Calculated properties

formula	space group	system	functional	remark	result
K4ZnAs2	R-3m, #166	As self-interstitial	DD-RSH-CAM	further charges may be stable	transition level above valence band (+1/0) 0.74 eV; transition level below conduction band (+1/0) 1.33 eV; transition level above valence band (0/-1) 1.83 eV; transition level below conduction band (0/-1) 0.24 eV
orthorhombic GeS	-	F on the S site	r²SCAN+rVV10 with HSE06 band edges	-	transition level above valence band (+1/-1) 1.05 eV; transition level below conduction band (+1/-1) 0.64 eV